Calculated properties

According to r2SCAN+D3, Ge0.23Te0.693Se0.077 glass (remark: a learned potential made the glass) has a formation energy per atom of 0.0503 eV/atom.